Calculated properties

compound, symmetry, theory, lattice constant a [Å], experiment
zinc-blende GaSb, F-43m, HSEsol, 6.079, a = 6.096 Å (300 K)